{"formula": "C14H11N2NdO11", "sg": "P-1", "xc": "r2SCAN+rVV10", "remark": "4f levels left out", "energy above hull [meV/atom]": 161, "density [g/cm³]": 2.29}